- hexagonal ReB2 in P63/mmc: PET-OMat-S (machine-learned potential) formation energy -0.42 eV per atom
- Ir-Pt compound Ir4Pt in I4/m, No. 87: PET-MAD-S 1.6 (machine-learned potential) formation energy 0.04 eV per atom